formula	space group	case	method	CBM effective mass [m_0]
MgP₂	Cmce	-	TM	0.20
AsOF	Cc	ε_biax = +3% in the (100) plane	HSE06+D3	0.85